{"compound": "Sr2CuO3", "space_group": "Immm", "system": "(100)-oriented surface, 5.3 Å thin film", "method": "DFT-PBE", "surface energy [J/m²]": 1.48}
{"compound": "hieratite (K2SiF6)", "system": "(110)-oriented surface, 5.7 Å thin film", "method": "DFT-PBEsol", "surface energy [J/m²]": 0.17}